Computed values

crystal; case; method; remark; leaving-group distance d(P–O_lg) at the attacked P [Å]; P–Cl_mol distance at the attacked P [Å]; Cl(molecule)–H(transferred) distance [Å]; d(O_leaving–H_transferred) [Å]
phosphorus-doped oxide (PSG) with 1 P per 8 Si (Si₃₂P₄O₇₄ cell); reaction P-O + HCl → P-Cl + H-O of one molecule with one P-O bond, product of attack on P bonded to 4 O at one representative 1.56 Å bond, leaving O bonded to 1 P and 1 Si, 144° bond angle at that O; r2SCAN+rVV10; the glass is a bond-switching model; 3.04; 2.02; 5.41; 0.97